Calculations on a neutral Y interstitial in rock-salt YBi (space group Fm-3m) (32-atom cell) with DFT (PBE) yield a maximum host-atom displacement of 0.420 Å.

Calculations on Na₂Zn₂SiSe (space group P4mm, no. 99) with MACE-MPA-0 (machine-learned potential) yield an average volume per atom of 21.0 Å³/atom.

With HSE06 hybrid DFT, we obtain for an atomically thin sheet of Mo₃SeS₂Te₃ (remark: doubtful) a valence band maximum below the vacuum level of 5.84 eV.

Calculations on a (0001)-oriented corundum-type indium(III) oxide surface (space group R3̄c, no. 167) (9.7 Å thick layer) with SevenNet-0+D3(BJ) (machine-learned potential) yield a surface energy γ of 1.27 J m-2.

With CHGNet 0.3.0 (machine-learned potential), we obtain for the (100) surface of C54 TiSi2 (space group Fddd) (9.5 Å film) a surface energy γ of 1.14 J m-2.

Calculations on a neutral O vacancy (V_{O}) in layered alpha-lithium aluminum oxide (periodic cell with 28 atoms) with SCAN yield a computed largest energy gap near the Fermi level of 4.713 eV and a computed E_LUMO − E_HOMO of 4.713 eV.

With r2SCAN+D3(BJ), we obtain for vanadium incorporated on the Hf sublattice in HfZrS₃Te (space group P3m1, no. 156) (substituted fraction x = 1/4) a lattice parameter along the a axis of 3.668 Å, a unit-cell parameter c of 12.18 Å, an average distance from the impurity site to the 6 nearest atoms of 2.449 Å and a ΔV_atom/V_atom of -3.128 %.

With DFT (PBEsol), we obtain for GaAlN₂ (space group Cm, no. 8) a lattice parameter along the a axis of 16.33 Å, a unit cell dimension b of 3.147 Å and a unit-cell parameter c of 5.096 Å.

Calculations on Zn substituting for Cu in Cu (space group Fm-3m) (1 in 27) with DFT (PBE) yield a lattice parameter along the a axis of 3.639 Å, an average distance from the impurity site to the 12 nearest atoms of 2.584 Å and a ΔV_atom/V_atom of 0.587 %.

With DFT (PBEsol), we obtain for GaAl₄P₅ (space group I4̄, no. 82) an average volume per atom of 20.4 Å³/atom.

Calculations on Ga substituting for Si (site 1 of 3) in 6H-SiC (space group P63mc) (16.7% Ga) with DFT (PBE) (remark: doubtful) yield a total magnetic moment per cell of 0.146 Bohr magnetons and a max. atomic spin moment ms of 0.061 Bohr magnetons.

Calculations on the (11-20) surface of InAlO3 (space group R3c) (10.4 Å film) with DFT (PBE) yield a computed E_gap of 1.73 eV.

Calculations on Mn incorporated on the Si sublattice (Mn_{Si}) in zinc-blende SiGe (substituted fraction x = 1/16) with DFT (PBE) yield a total magnetic moment per cell of 3 Bohr magnetons and a max. atomic spin moment ms of 3.191 Bohr magnetons.

With DFT (PBEsol), we obtain for a neutral Ge vacancy in Ca2Pd3Ge (space group R-3m) (24-atom cell, from the pure elements) a defect formation energy of 2.78 eV.

Calculations on an atomically thin sheet of copper(I) sulfate (space group Fddd, no. 70) (number of layers: 3) with rVV10 yield a valence band maximum below the vacuum level of 5.39 eV.

Calculations on a (010)-oriented Mg₃Cu₅ surface (space group Amm2, no. 38) (12.0 Å thick layer) with DFT (PBE) yield a WF of 4.24 eV.